First-principles data

r2SCAN meta-GGA gives GeRuSiY [#11] an unscreened intraband plasma energy of 3.75 eV, a minimum unscreened ħω_p over polarizations of 2.92 eV, a lowest bulk plasmon energy of 17.66 eV, a solar-weighted absorptance of an optically thick sample of 52 %, a visible transmittance T_vis at a film thickness of 10 nm of 31 % and a width of the energy range where the principal components of Re ε differ in sign of 0.00 eV.